## Au2SeS [Cm], electrons
r²SCAN + SOC results
remark: The undoped crystal's own electrons and holes change the coefficient by 10 μV/K or more up to 10¹⁸ per cm³ at 300 K, up to 10¹⁹ at 600 K and up to 10²⁰ at 900 K, and the second set's often at heavier doping and lower temperature too. Those values hang on the gap, and on giving electrons and holes the same relaxation time. r2SCAN usually makes a gap too narrow. HSE06 gives these bands a gap of 0.55 eV
Seebeck coefficient at 300 K (doping 1e+18 per cm³): -406 μV/K
Seebeck coefficient at 300 K (doping 1e+19 per cm³): -247 μV/K
Seebeck coefficient at 300 K (doping 1e+20 per cm³): -97 μV/K
Seebeck coefficient at 300 K (doping 1e+21 per cm³): -23 μV/K

## CuZnGaSe$_3$ (copper zinc gallium selenide) [#8], conduction electrons
r²SCAN + SOC results
remark: The undoped crystal's own electrons and holes change the coefficient by 10 μV/K or more up to 10¹⁸ per cm³ at 600 K and up to 10¹⁸ at 900 K, and the second set's often at heavier doping and lower temperature too. Those values hang on the gap, and on giving electrons and holes the same relaxation time. r2SCAN usually makes a gap too narrow. HSE06 gives these bands a gap of 1.17 eV
Seebeck coefficient at 300 K (doping 1e+18 per cm³): -198 μV/K
Seebeck coefficient at 300 K (doping 1e+19 per cm³): -67 μV/K
Seebeck coefficient at 300 K (doping 1e+20 per cm³): -30 μV/K

## K$_2$Pb$_2$O$_3$ (potassium lead oxide) [#199], holes
r²SCAN + SOC results
Seebeck coefficient at 300 K (doping 1e+18 per cm³): 348 μV/K
Seebeck coefficient at 300 K (doping 1e+19 per cm³): 165 μV/K
Seebeck coefficient at 300 K (doping 1e+20 per cm³): 50 μV/K

## Ba2Ca2Sb2O [I4/mmm], electrons
HSE06 + SOC results
Seebeck coefficient at 300 K (doping 1e+18 per cm³): -323 μV/K
Seebeck coefficient at 300 K (doping 1e+19 per cm³): -145 μV/K
Seebeck coefficient at 300 K (doping 1e+20 per cm³): -43 μV/K